DFT results

Si(100)-(2×1), with one H on each dimer atom, reaction Si-H* + HfCp(NMe2)3 → Si-NMe2* + HfH(C5H5)(NMe2)2 (ligand's swap with surface hydrogen), 1.18 nm² cell / rev-vdW-DF2//r2SCAN+rVV10 (remark: not checked against measurements) / precursor-state adsorption energy before reaction (negative = bound) -0.64 eV / reaction energy from separated reactants to separated products 0.33 eV / reaction energy ΔE, separated reactants → adsorbed products (before desorption) -0.24 eV / energy required to desorb the gaseous product 0.57 eV